Simulation summary

hafnium dioxide (HfO2) in Pca21, #29, Y-on-Hf substitution complexed with an Y-on-Hf substitution, charge -1, spin 1/2, about C1 symmetry, nucleus: O with 2 Hf at 2.05 to 2.09 Å and 2 Y at 2.19 to 3.02 Å, 2.67 Å from the atom with the most spin by HSE06 (remark: this charge is never the stable one; the electron may be partly the host's own) -> ¹⁷O principal hyperfine coupling constant (smallest in magnitude) -0.04 MHz, intermediate-magnitude principal value of the ¹⁷O hyperfine tensor 0.27 MHz, ¹⁷O A-tensor eigenvalue of largest magnitude -27.5 MHz, core correction A_1c to the ¹⁷O Fermi-contact hyperfine coupling 7.67 MHz
alpha-Al2O3 in R-3c, Hg on Al's site, charge +1, spin 1, about C3 symmetry, nucleus: O with 4 Al at 1.86 to 1.98 Å, 4.74 Å from the atom with the most spin, mean of 3 alike by HSE06 -> ¹⁷O principal hyperfine coupling constant (smallest in magnitude) -0.09 MHz, intermediate-magnitude principal value of the ¹⁷O hyperfine tensor -0.11 MHz, ¹⁷O A-tensor eigenvalue of largest magnitude -6.51 MHz, core correction A_1c to the ¹⁷O Fermi-contact hyperfine coupling 1.70 MHz